Simulation summary

Calculations on a shorted capacitor of wurtzite Al0.67Sc0.33N (0001) between Mo(110) electrodes (6 cation planes thick, ordered alloy with zigzag chains of the rarer cation, bcc Mo strained to fit the film, abrupt single-domain model) with PBEsol on r²SCAN+rVV10 geometries (remark: the same calculation in HSE06 missed its lab check; the film is so thin that its interfaces distort its middle) yield an electron barrier (interface that the polarization points away from) of 0.68 eV, an electron barrier (interface that the polarization points toward) of 1.15 eV, a hole barrier (interface that the polarization points away from) of 2.10 eV and a hole barrier (interface that the polarization points toward) of 1.63 eV.
With r2SCAN, we obtain for tetragonal (P42/nmc) Hf0.5Zr0.5O2 with Mg on 3.12% of the cation sites and compensating vacancies on 1.56% of the O sites (clamped to the polar phase's (111) plane at +1% biaxial strain, in its own lowest orientation, one quasi-random Zr16Hf15MgO63 cell) (remark: the same calculation in r2SCAN+rVV10 missed its lab check; the tetragonal cell is distorted, and is tetragonal only on average) an energy relative to the polar Pca21 film of 31.6 meV per formula unit.
With r²SCAN+rVV10, we obtain for a surface Ti atom (bonded to 5 O, and to N of the adsorbate; 1.5 Å below the adsorbate-free surface's top heavy atom) beside intact adsorbed SiMe3(NMe2) on hydroxylated anatase TiO2(001), with 4.7 terminal OH per nm² (coverage 0.78 per nm²) (remark: the real surface's full reconstruction is left out; at best metastable, as a reacted form is lower) a shortest bond length Ti-O of 1.84 Å, a longest bond length Ti-O of 2.04 Å and a bond length Ti-N (to the adsorbate) of 2.44 Å.
With r²SCAN+rVV10, we obtain for Zr(NMe2)4 adsorbed on Ge(100)-(2×1), with one Cl on each dimer atom (coverage 0.78 per nm², intact) (remark: the gap nearly closes, so it's sensitive to the cell and method; at best metastable, as a reacted form is lower in r2SCAN+rVV10) a deformation energy of the surface of 0.01 eV, a deformation energy of the adsorbate of 0.02 eV, an interaction energy of the deformed adsorbate and surface of -0.67 eV and a nonlocal dispersion term of the adsorption energy of -0.46 eV.
With r2SCAN, we obtain for an O atom (bonded to 4 Ga; 2.54 Å from the defect) at interstitial H (charge +1; as a hydroxyl; nearest metals Ga at 2.4 Å, Ga at 2.5 Å, In at 2.5 Å, Ga at 2.8 Å and Ga at 2.9 Å) in amorphous In-Ga oxide (In:Ga = 1:5) (remark: not checked against measurements; a learned potential made the glass; without the cell's charged background, about 0.2 eV higher per unit of positive charge; with the core hole its sign may differ) an initial-state O 1s binding-energy shift (relative to its element's mean in the defect-free film) of 0.34 eV and an initial-state O 1s binding-energy shift (relative to the same atom without the defect) of 0.23 eV.
Calculations on Se on O's site in alpha-Al2O3 (space group R-3c) (net spin 1 μB at charge +3 and 0 μB at charge +2, in a metastable form at charge +3 and +2) with r2SCAN (remark: one charge is never the lowest (negative U); this method missed its lab check) yield a transition level above valence band (+3/+2) of 1.71 eV and a transition level below conduction band (+3/+2) of 5.44 eV.
With HSE06 ΔSCF on r²SCAN geometries, we obtain for a N substitutional on As in zinc-blende GaAs (space group F-43m, cubic) (charge 0, atom: As with 4 Ga at 2.45 to 2.50 Å, 3.9 Å from the defect) (remark: such values missed their lab check; one k-point can split like atoms by about 0.3 eV) a core-level As 3d binding-energy shift (relative to the perfect crystal) of -0.02 eV.
With rev-vdW-DF2//r²SCAN+rVV10, we obtain for the reaction HfH* + F* + H2(g) → HfH2* + HF(g) at a top Hf atom (originally bonded to already come out onto the surface, 6.3 Å from its site, and has 6 F) on fluorinated m-HfO2(-111), F areal density 18.3 × 10¹⁴ cm⁻² (rebuilt surface geometry, in-plane cell area 1.31 nm²) (remark: not checked against measurements; the surface has many rebuilt forms, and lower ones may exist; the surface is metastable, as it has a lower form) a reaction energy of the ligand's uptake of 1.96 eV.
Calculations on tetrakis(tert-butoxo)hafnium adsorbed on a full inhibitor layer of trimethoxy(propyl)silane (bound by Si(nPr)(OMe)3 + H* → SiC5H13O2* + CH4O; 2.5 per nm²), less one molecule per cell, on a-HfO2 with a surface OH coverage of 6.7 per nm² (simulation cell cross-section 1.19 nm²) with transition-state theory on ωB97M-V//r²SCAN+rVV10 (remark: not checked against measurements; crowded by its periodic images; one patch of a glass that a learned potential made; with estimated vibrations) yield a Arrhenius activation energy of molecular desorption (250 °C) of 1.17 eV, a log10 of the rate constant of molecular desorption in s⁻¹ (150 °C) of 6.8, a log10 of the rate constant of molecular desorption in s⁻¹ (250 °C) of 9.5 and a log10 of the rate constant of molecular desorption in s⁻¹ (350 °C) of 11.3.
With HSE06 (partly with r²SCAN force constants) + T-matrix and Boltzmann transport, we obtain for Be on Al's site in zinc-blende AlAs (space group F-43m) (charge -1, no free-carrier scattering, 1e20 defects/cm³, 300 K, relaxation-time approximation) (remark: the same calculation in r2SCAN missed its lab check on dopants that give free carriers; the defect's scattering is probably a little low) a phonon frequency (below which 50% of the heat is carried) of 2.2 THz and a phonon mean free path (below which 50% of the heat is carried) of 350 nm.
Calculations on the gas-phase reaction Ta(NEt)(OtBu)3 → Ta(NEt)(OtBu)2 + OtBu with r²SCAN-D4//PBE0-D3(BJ) (remark: not checked against measurements) yield a bond dissociation enthalpy at 298 K of 471.4 kJ/mol.
With ωB97M-V//ωB97X-D3(BJ), we obtain for the gas-phase dissociative ionization e⁻ + NbOCl3 → NbOCl2 + Cl⁺ + 2 e⁻ (remark: not checked against measurements) a thermochemical threshold energy at 0 K of 17.38 eV.
With optB88-vdW on rev-vdW-DF2 geometries, we obtain for an ordered monolayer of the thiol C12H26S (R-SH → RS* + ½ H2, R = dodecyl) on unmodified platinum (111) (coverage 5 molecules nm⁻², 1 per surface cell) (remark: not checked against measurements) a reaction energy per molecule (from the uncoated surface and the gas, negative if favourable) of -2.67 eV.
With HSE06 on r²SCAN geometries, we obtain for a Zn atom (bonded to 5 O at 1.95 to 2.45 Å) in amorphous In-Zn oxide (In:Zn = 1:3) (defect-free, quenched sample 2) (remark: such values missed their lab check; a learned potential made the glass) a quadrupole coupling C_Q of ⁶⁷Zn of -22.8 MHz.
With a collision-limit estimate on ωB97M-V//PBE0-D3(BJ), we obtain for the gas-phase reaction MnCp(CO)2(PMe3) → MnCp(CO)2 + PMe3 (remark: not checked against measurements; unsure, as CCSD(T) disagrees; a ground state's spin is unsure) a log10 of an upper bound on the high-pressure rate constant in s⁻¹ (200 °C) of -0.2, a log10 of an upper bound on the high-pressure rate constant in s⁻¹ (300 °C) of 3.4 and a log10 of an upper bound on the high-pressure rate constant in s⁻¹ (400 °C) of 6.0.
Calculations on the dissociation of adsorbed SiH2 into adsorbed SiH and H on Mo/Si-terminated tetragonal MoSi2(110) with harmonic transition-state theory on rev-vdW-DF2 (remark: this method missed its lab check on barriers; only an estimate, as no saddle converged) yield a log10 of the forward rate constant in s⁻¹ (200 °C) of 12.3, a log10 of the forward rate constant in s⁻¹ (300 °C) of 12.4, a log10 of the forward rate constant in s⁻¹ (400 °C) of 12.5 and a log10 of the backward rate constant in s⁻¹ (300 °C, per site at unit coverages) of 12.2.
With r²SCAN+rVV10, we obtain for the reaction [C4H9S]* + Hf(NMe2)4 → NMe2* + [C4H9S]Hf(NMe2)3 (Hf(NMe2)4 = tetrakis(dimethylamido)hafnium) at a full inhibitor layer of butanethiol (bound by BuSH + OH* → C4H9S* + H2O; 4.1 per nm²), less one molecule per cell, on amorphous MoO3 with an OH density of 4.1 nm⁻², as a model of native Mo oxide (simulation cell cross-section 1.46 nm²) (remark: not checked against measurements; in the adsorbed product the ligand only bridges to the surface; one patch of a glass that a learned potential made) a reaction energy (from the separated reactants to the adsorbed products) of -0.53 eV.
With r²SCAN ΔSCF on r²SCAN+rVV10 geometries, we obtain for a Ta atom (bonded to 5 Cl, and to N of the surface) of intact adsorbed TaCl5 on β-Si3N4(0001) with 6.0 NH2 and 6.0 NH per nm² (coverage 0.67 per nm²) (remark: not checked against measurements; a bond of the surface opens; less sure, as electrons probably drifted into a level that the hole pulls down; less sure for a transition metal in a compound) a core-level Ta 4f7/2 binding-energy shift (relative to Ta bonded to 5 Cl in gaseous TaCl5) of -3.95 eV and a final-state (screening) part of the Ta 4f7/2 shift (relative to Ta bonded to 5 Cl in gaseous TaCl5) of -1.36 eV.
With ωB97M-V with measured sublimation enthalpies and rev-vdW-DF2's formation energy of the solid, we obtain for the reaction Co(acac)3(g) + 13/2 SiH2Cl2(g) → CoSi2(s) + 9/2 SiCl2(g) + 9/2 C2H2(g) + 6 CO(g) + 21/2 H2(g) + 4 HCl(g) (acac: acetylacetonate) (remark: this method missed its lab check) a reaction enthalpy at 298 K of 24.39 eV.
Calculations on one CH4 molecule in organosilicate glass (SiCOH) with one methyl group to each Si (modelled as Si22C22O33H66) (at one cell's bottleneck, centred 1.76 Å from the nearest atom of the undisturbed glass, closest contact H to H 2.08 Å) with r²SCAN+rVV10 (remark: the glass is a bond-switching model; the gas only turns or shifts at the saddle; a lower path may be missing; the top is approximate, as no saddle converged) yield a length of the hop over the barrier of 0.1 Å, a largest net move of an atom of the glass in the hop over the barrier of 0.2 Å, a barrier of that single hop from its shallower side (at coarser settings) of 0.78 eV and a barrier of that single hop from its deeper side (at coarser settings) of 0.79 eV.
With LAK on r²SCAN geometries, we obtain for an O atom (neighbours Ga at 1.83 Å (which has 3 O), Zn at 1.95 Å (4 O), Zn at 2.01 Å (4 O); 3.25 Å from the defect) at an O vacancy (charge +1; the missing O was bonded to 1 Ga and 3 Zn; nearest metals Ga at 1.7 Å, Zn at 1.8 Å, Zn at 2.6 Å, Zn at 2.6 Å and Zn at 3.5 Å) in amorphous Ga-Zn oxide (Ga:Zn = 1:2) (remark: a learned potential made the glass; this form is never the stable one in HSE06) a net s spin on the atom (in its PAW sphere) of 0.005 electrons and a net p spin on the atom (in its PAW sphere) of 0.065 electrons.
Calculations on the reaction MoI3* → MoI2* + I* on Mo(110) with optB88-vdW//rev-vdW-DF2 (remark: this method puts whole depositions too far uphill; a bond is so stretched that an adsorbate may be little more than its pieces) yield a reaction energy (each species adsorbed separately) of -0.36 eV.
With HSE06 ΔSCF on r²SCAN+rVV10 geometries, we obtain for an N atom (in C10H31N5Ta; bonded to 2 C and Ta, and to Ga of the surface) of reacted Ta(NMe2)5 (turned into C10H31N5Ta (with H from the slab, on Ga and O)) on amorphous InGaZnO4 surface at a coverage of 6.9 OH per nm² (adsorbate coverage of 0.86 per nm²) (remark: its lab check passed, but had no case like this; one small patch, and a learned potential made the glass; the surface is metastable, as it has a lower form; other products may be lower) a core-level N 1s binding energy (from the vacuum level of the adsorbate-free surface, calibrated to one measured line) of 403.54 eV.
With r2SCAN, we obtain for polar orthorhombic (Pca21) ZrO2 with Ca on 3.12% of the cation sites and compensating vacancies on 1.56% of the O sites ((111) film at -2% biaxial strain, one quasi-random Zr31CaO63 cell, uniform polarization reversal with oxygen crossing the cation planes, through Pbcm) (remark: not checked against measurements) a switching barrier of 130.2 meV per formula unit, an energy of the reversed state relative to the start, with the dopants left in place of 0.6 meV per formula unit and a spontaneous polarization (half the charge switched along c) of 65.1 μC/cm².
Calculations on perovskite-type SmScO3 (space group Pnma, zero stress, pseudocubic axes with a ≤ b ≤ c) with PBEsol yield a lattice constant a of 3.961 Å, a lattice constant b of 3.971 Å, a lattice constant c of 3.971 Å and a volume per formula unit of 62.39 Å³.
With B2GP-PLYP-D3(BJ)//ωB97X-D3(BJ), we obtain for gaseous MoF3Cl (name: chlorotrifluoromolybdenum) (remark: not checked against measurements) a vertical ionization energy of 9.51 eV, an adiabatic ionization energy of 9.23 eV, a vertical electron affinity of 1.04 eV, an adiabatic electron affinity of 2.43 eV and an anion vertical detachment energy of 3.89 eV.
Calculations on the reaction MoO2Br2 → MoO2Br* + Br* at a full inhibitor layer of butanethiol (bound by BuSH → C4H9S* + ½ H2; 5.6 per nm²) on clean TiN(100) (simulation cell cross-section 1.78 nm²) with optB88-vdW//r²SCAN+rVV10 (remark: not checked against measurements; from a constrained structure, not a true saddle; other bonds change too; the inhibitors move aside, over an unknown barrier; the reference layer relaxed to a lower form; the top may be a constrained point on the way into the layer) yield a transition-state energy (relative to the separated reactants) of 0.86 eV and a shift of the transition-state energy by the inhibitor (inhibited less uninhibited surface, each at its best site) of 4.57 eV.
Calculations on selenium replacing nitrogen at the intrinsic stacking fault on the (111) plane in GaN (space group F-43m, cubic) (charge state +1) with PBEsol on r²SCAN geometries (remark: not checked against measurements) yield a segregation energy (on the site nearest the fault plane, negative if bound, from the side of the polar fault on which the guest's energy is lower) of 0.159 eV and a segregation energy (on the lowest site near the fault, negative if bound, from the side of the polar fault on which the guest's energy is lower) of -0.032 eV.
With ωB97X-D3(BJ), we obtain for the gas-phase reaction MoH2Cp2 + Si(O)(OSiH3)2 → MoH(OSiH(OSiH3)2)Cp2 (second reactant: a molecular model of a silanone, which is an Si=O; surface modeled: silica) a Mo-H distance (broken bond, in the product) of 4.52 Å, a Mo-H Mayer bond order (broken bond, in the product) of 0.00, a Mo-O distance (new bond in the product) of 2.08 Å, a Mo-O Mayer bond order (new bond in the product) of 0.61, a Si-H distance (new bond in the product) of 1.48 Å and a Si-H Mayer bond order (new bond in the product) of 0.97.
With PBEsol ΔSCF on HSE06 geometries, we obtain for an As atom (bonded to 4 Ga at 2.46 Å; 9.2 Å into the GaAs from the interface) in a stack of coherently strained AlAs on GaAs(001) (remark: atoms' shifts narrowly missed their lab check; one small model of the interface) a core-level As 3d binding-energy shift (relative to the mean line inside the GaAs) of 0.00 eV, an initial-state part of the As 3d shift (relative to the mean line inside the GaAs) of 0.00 eV and a final-state (screening) part of the As 3d shift (relative to the mean line inside the GaAs) of 0.00 eV.
Calculations on gaseous SiF3(NH2)⁻ (doublet, anion of: aminotrifluorosilane) with ωB97X-D3(BJ) (remark: the ion is at best metastable) yield a highest Hirshfeld spin population on one F atom of 0.10 and a Hirshfeld spin population on the amido ligand of 0.06.
Calculations on the gas-phase dissociative electron attachment e⁻ + ZnEt(SiMe3) → Zn(SiMe3) + C2H5⁻ with B2GP-PLYP-D3(BJ)//ωB97X-D3(BJ) (remark: not checked against measurements) yield a thermochemical threshold energy at 0 K of 2.96 eV.